First-principles data

Within r2SCAN, SrAuScSe3 (space group Cmcm) is found to have a calculated spin-orbit-corrected direct band-gap energy of 1.22 eV.

C3H8INO2 (space group P21/c) was studied in r2SCAN+rVV10, where its calculated spin-orbit-corrected direct band-gap energy equals 3.97 eV.

Within r2SCAN+rVV10, SbS₈Cl₃ (space group P1̄) is found to have a calculated spin-orbit-corrected direct band-gap energy of 2.76 eV.

Rb₂(H₆TeO₆)(SO₄) (space group P2₁/c) was studied in r2SCAN, where its calculated spin-orbit-corrected direct band-gap energy equals 4.29 eV.

TlHgGaCl₄ (thallium mercury gallium chloride) (space group C2/m) was studied in r2SCAN+rVV10, where its calculated spin-orbit-corrected direct band-gap energy equals 3.12 eV.

Within r2SCAN, CaSb₂H₂F₁₄ (space group P2₁/c) is found to have a calculated spin-orbit-corrected direct band-gap energy of 6.05 eV.

Ra₂HfSnO₆ (radium hafnium tin oxide) (space group Fm3̄m) was studied in r2SCAN, where its calculated spin-orbit-corrected direct band-gap energy equals 4.39 eV.

Tl₂TeI₂Cl₄ (space group I4/m) was studied in r2SCAN+rVV10, where its calculated spin-orbit-corrected direct band-gap energy equals 2.19 eV.

Within r2SCAN+rVV10, KNaHfBr6 (space group P-31c) is found to have a calculated spin-orbit-corrected direct band-gap energy of 3.70 eV.

Ag3IrF6 (space group P21/c) was studied in r2SCAN, where its calculated spin-orbit-corrected direct band-gap energy equals 0.26 eV.

Within r2SCAN, K₄U₃O₈(AsO₄)₂ (space group P2₁/c) is found to have a calculated spin-orbit-corrected direct band-gap energy of 1.89 eV.

Within r2SCAN, Dion–Jacobson layered perovskite RbBiNb₂O₇ is found to have a calculated spin-orbit-corrected direct band-gap energy of 3.18 eV.

Li4RaP2 (space group R-3m) was studied in r2SCAN, where its calculated spin-orbit-corrected direct band-gap energy equals 1.50 eV.

BaSr2TeO6 (space group P21/c) was studied in r2SCAN, where its calculated spin-orbit-corrected direct band-gap energy equals 4.18 eV.

CsTe₂Se (space group P1̄) was studied in r2SCAN+rVV10, where its calculated spin-orbit-corrected direct band-gap energy equals 0.48 eV.

Bi4(Te2O10)(IO3)2Cl2 (space group Cc) was studied in r2SCAN, where its calculated spin-orbit-corrected direct band-gap energy equals 3.11 eV.

Within r2SCAN, Ca2AuP (space group Fm-3m) is found to have a calculated spin-orbit-corrected direct band-gap energy of 0.31 eV.

NaAcH2F6 (space group C2/c) was studied in r2SCAN, where its calculated spin-orbit-corrected direct band-gap energy equals 7.53 eV.

LiYI₄ (lithium yttrium iodide) (space group C2/m) was studied in r2SCAN+rVV10, where its calculated spin-orbit-corrected direct band-gap energy equals 2.20 eV.

Within r2SCAN+rVV10, Cs2IBr7 (space group I4/mmm) is found to have a calculated spin-orbit-corrected direct band-gap energy of 1.65 eV.

Within r2SCAN+rVV10, KBiHgBr₆ (potassium bismuth mercury bromide) (space group P312) is found to have a calculated spin-orbit-corrected direct band-gap energy of 2.61 eV.

Within r2SCAN, CsNpF₈ (cesium neptunium fluoride) (space group P4/nmm) is found to have a calculated spin-orbit-corrected direct band-gap energy of 1.55 eV.

Within r2SCAN+rVV10, C₁₅H₁₈ClIN₂O₂Pt (space group P1̄) is found to have a calculated spin-orbit-corrected direct band-gap energy of 1.99 eV.

Ba2Ta2O7 (space group C2/m) was studied in r2SCAN, where its calculated spin-orbit-corrected direct band-gap energy equals 4.72 eV.

LiAg2SbSe4 (space group I-4) was studied in r2SCAN+rVV10, where its calculated spin-orbit-corrected direct band-gap energy equals 0.55 eV.

Within r2SCAN+rVV10, LiTlO (lithium thallium oxide) (space group R3̄m) is found to have a calculated spin-orbit-corrected direct band-gap energy of 2.04 eV.

Within r2SCAN+rVV10, Ca₂PbSnTe₄ (calcium lead tin telluride) (space group P4/mmm) is found to have a calculated spin-orbit-corrected direct band-gap energy of 0.08 eV.

Within r2SCAN+rVV10, NaYHgCl₆ (sodium yttrium mercury chloride) (space group P3̄1c) is found to have a calculated spin-orbit-corrected direct band-gap energy of 3.39 eV.

CsTlSe₄ (cesium thallium selenide) (space group Cm) was studied in r2SCAN+rVV10, where its calculated spin-orbit-corrected direct band-gap energy equals 0.20 eV.

Within r2SCAN+rVV10, Tl₃La₂BiTe₆ (thallium lanthanum bismuth telluride) (space group C2/m) is found to have a calculated spin-orbit-corrected direct band-gap energy of 0.83 eV.

Within r2SCAN+rVV10, LiPaBr₆ (lithium protactinium bromide) (space group C2) is found to have a calculated spin-orbit-corrected direct band-gap energy of 1.96 eV.

Within r2SCAN, Ra₃Co(CN)₃ (space group P6₃/m) is found to have a calculated spin-orbit-corrected direct band-gap energy of 1.19 eV.